According to PBEsol, Sb substituting for Te in W2Se3Te (space group P3m1) (1 in 4) (remark: doubtful: the moment doesn't fit the electron count, so bands are partly filled on this k-mesh) has a net spin magnetization integrated over the cell of 0.528 Bohr magnetons and a highest spin moment of any atom of 0.086 Bohr magnetons.